Computed values

DFT-r2SCAN run on monoclinic SnSiO4 in Cc, +4.5% shear strain between [001] and [010] finished: calculated band gap E_g = 3.66 eV
DFT-r2SCAN run on Y2TaCo2 in Immm, -3% biaxial strain in the (001) plane finished: V/N = 18.6 A^3/atom
PET-OMat-S (machine-learned potential) run on Sc3Zr3MnSb2 in P-62m finished: minimum optical phonon frequency ω_min at the Γ point (imaginary modes negative) = 66.93 1/cm
DFT-PBEsol run on cubic Ru2CoSb in Fm-3m finished: V/N = 14.2 A^3/atom